{"compound": "C16H22O2", "space_group": "P-1", "method": "r2SCAN with spin–orbit coupling", "bandgap (r2SCAN, SOC included) [eV]": 4.39}
{"compound": "monoclinic NiMg₁₁La", "space_group": "C2/m", "method": "DFT-r2SCAN", "spectral reflectance R(λ) at 450 nm [%]": 68, "spectral reflectance R(λ) at 550 nm [%]": 72, "spectral reflectance R(λ) at 633 nm [%]": 74, "spectral reflectance R(λ) at 650 nm [%]": 74}
{"compound": "Gd3NSe3", "space_group": "Pnma", "method": "DFT-r2SCAN", "shear elastic modulus [GPa]": 31.5, "modulus of elasticity in tension [GPa]": 80.7, "Poisson's ratio ν": 0.28, "density [g/cm3]": 7.17, "bulk modulus (K) [GPa]": 60.9, "Ranganathan–Ostoja-Starzewski anisotropy index": 0.41}
{"compound": "triclinic FeVP₂O₈", "space_group": "P1", "method": "DFT-HSE06", "computed minimum direct band gap [eV]": 1.75}
{"compound": "tetragonal ZnRh₅", "space_group": "P4/mmm", "method": "DFT-r2SCAN", "spectral reflectance R(λ) at 450 nm [%]": 73, "spectral reflectance R(λ) at 550 nm [%]": 77, "spectral reflectance R(λ) at 633 nm [%]": 78, "spectral reflectance R(λ) at 650 nm [%]": 78}
{"compound": "orthorhombic Ir₂CrTi₃", "space_group": "Cmmm", "method": "DFT-r2SCAN", "volume [Å³ per atom]": 14.3}
{"compound": "LaS2", "space_group": "Pnma", "method": "DFT-r2SCAN", "bulk modulus divided by modulus of rigidity": 1.75, "longitudinal sound velocity [km s⁻¹]": 5.10, "shear wave velocity [km s⁻¹]": 2.91, "mean sound velocity v_m [km s⁻¹]": 3.23, "θ_D [K]": 337, "κ_L,min [W m-1 K-1]": 0.74}
{"compound": "cubic GdKCs₂I₆", "space_group": "Fm-3m", "method": "r2SCAN+rVV10", "principal component of the electric field gradient at the cesium site [×10²¹ V/m²]": 0.00, "principal component of the electric field gradient at the potassium site [×10²¹ V/m²]": 0.00, "principal component of the electric field gradient at the gadolinium site [×10²¹ V/m²]": 0.00, "principal component of the electric field gradient at the iodine site [×10²¹ V/m²]": 8.88, "electric field gradient asymmetry η at the iodine nucleus": 0.00, "modulus of the iodine nuclear quadrupole coupling e²Qq/h [MHz]": 148}
{"compound": "tetragonal AlGa₃In₄Ba₂", "space_group": "P-4m2", "method": "DFT-r2SCAN", "density [g/cm3]": 6.12}
{"compound": "tetragonal InZn₂Ti₃", "space_group": "P4/mmm", "method": "DFT-r2SCAN", "imaginary part of the interband dielectric function at 0.5 eV": 26, "imaginary part of the interband dielectric function at 0.75 eV": 23, "imaginary part of the interband dielectric function at 1 eV": 30, "imaginary part of the interband dielectric function at 1.25 eV": 29, "imaginary part of the interband dielectric function at 1.5 eV": 25, "imaginary part of the interband dielectric function at 2 eV": 19}
{"compound": "cubic Re₃As₇", "space_group": "Im-3m", "method": "DFT-r2SCAN", "imaginary part of the interband dielectric function at 3 eV": 29, "imaginary part of the interband dielectric function at 5 eV": 22}
{"compound": "orthorhombic Pt₆Co₂V", "space_group": "Fmmm", "method": "DFT-r2SCAN", "unsigned on-site spin magnetic moment (V, w/ SOC) [Bohr magnetons]": 0.99, "unsigned on-site spin magnetic moment (Co, w/ SOC) [Bohr magnetons]": 2.09, "unsigned on-site spin magnetic moment (Pt, w/ SOC) [Bohr magnetons]": 0.18, "total spin magnetic moment with spin-orbit coupling [μB per formula unit]": 3.88}
{"compound": "tetragonal Co₂GdB₂C", "space_group": "I4/mmm", "method": "DFT-r2SCAN", "bulk modulus B [GPa]": 185}
{"compound": "orthorhombic Pt₅CoV₄", "space_group": "Pmmm", "method": "DFT-r2SCAN", "magnetic moment [μ_B/atom]": 0.00}
{"compound": "MnFe3Ga", "space_group": "P21/m", "method": "DFT-r2SCAN", "Ga 4p orbital occupancy per atom": 2.8, "band center ε_4p − E_F of occupied Ga states [eV]": -3.73}
{"compound": "trigonal VPaAlO₆", "space_group": "P312", "method": "DFT-r2SCAN", "Bader volume averaged over Al sites [Å^3]": 3.1, "Bader volume averaged over Pa sites [Å^3]": 15.6, "Bader volume averaged over V sites [Å^3]": 6.7, "Bader volume averaged over O sites [Å^3]": 12.5}